Simulation summary

amorphous HfO2 with 6.7 OH per nm², C atom (in C7H11HfN; bonded to 3 H and N; one of 2 alike) of the adsorbed product of the step O-H* + O-Hf(C5H5)(NMe2)2* → (O)2Hf(C5H5)(NMe2)* + HNMe2 (earlier: HfCp(NMe2)3 binds at O-H and loses NMe2 as HNMe2), coverage 0.84 per nm²
functional: PBEsol ΔSCF on r2SCAN+rVV10 geometries
remark: its lab check passed, but had no case like this; one small patch, and a learned potential made the glass; the product may have lower forms
E_B(C 1s) (adsorbate-free surface E_vac = 0, calibrated to one experimental line): 289.71 eV

amorphous SiO2 with 2.1 OSiMe3 and 2.1 OH per nm², C atom (in C11H20O2; bonded to 2 C and O) of reacted 2,2,6,6-tetramethyl-3,5-heptanedione (enol) (turned into C12H23O2 (with CH3 from the slab, on Si)), coverage 0.69 per nm²
functional: HSE06 ΔSCF on r2SCAN+rVV10 geometries
remark: its lab check passed, but had no case like this; one small patch, and a learned potential made the glass; the surface is metastable, as it has a lower form; other products may be lower
E_B(C 1s) (adsorbate-free surface E_vac = 0, calibrated to one experimental line): 290.63 eV

bare TiN(100) surface, C atom (in C6H5CoO; bonded to O and Co, and to Ti of the surface) of the adsorbed product of the step CoCp(CO)2 → Co(C5H5)(CO)* + CO*, 0.86 nm⁻² coverage
functional: r2SCAN ΔSCF on r2SCAN+rVV10 geometries
remark: its lab check passed, but had no case like this; the product may have lower forms
binding energy of the C 1s photoemission line (zero at the Fermi level, calibrated using one measured line): 285.46 eV

hydroxyl-terminated beta-Ga2O3 (010) surface carrying 5.8 OH/nm² at terminal sites and 5.8 OH/nm² at bridging sites, C atom (in C2H6GaO; bonded to 3 H and Ga) of the adsorbed product of the step O-GaMe2* + N2O → O-GaMe(OMe)* + N2 (earlier: GaMe3 binds at O-H and loses Me as CH4), 0.73 nm⁻² coverage
functional: HSE06 ΔSCF on r2SCAN+rVV10 geometries
remark: its lab check passed, but had no case like this; the product may have lower forms
E_B(C 1s) (adsorbate-free surface E_vac = 0, calibrated to one experimental line): 289.73 eV